compound & space group & case & method & static dielectric constant \\
\hline
monoclinic ordered Mg0.5Cd0.5S0.25Te0.75 & Cm & at 0.5 GPa & r2SCAN meta-GGA & 8.6 \\